Calculated properties

Compound & System & Functional & Remark & Solute segregation energy, referenced to a substitutional site in bulk NiAl (negative values favour segregation) [eV] \\
\hline
Cu_Ni at the Σ5 (210)[001] STGB of CsCl-type NiAl & substituting on the most compressed Ni site, one solute atom per 0.73 nm² & r²SCAN & not checked against measurements & -0.25 \\